First-principles data

When I adatom on I-precovered (6.9 per nm²), Si-terminated NiSi2(111) (1.15 nm² cell) is calculated with rev-vdW-DF2, the minimum bond length from adsorbed-species iodine to surface silicon is 2.47 Å.